Simulation summary

HfGe<sub>2</sub>F<sub>8</sub> (C2/m, #12) by r2SCAN+rVV10 (remark: elastically unstable) → ρ<sub>calc</sub> 4.80 g/cm^3